- TiPd2 in C2/m: r²SCAN lattice constant a 4.601 Å, lattice constant b 8.642 Å, lattice constant c 3.074 Å, density 9.510 g/cm³, mean distance to the nearest neighbour 2.674 Å, mean distance from Ti to its 12 nearest neighbours 2.789 Å
- Sr2CaNbO6 in P21/c: r²SCAN lattice constant a 5.805 Å, lattice constant b 5.968 Å, lattice constant c 10.09 Å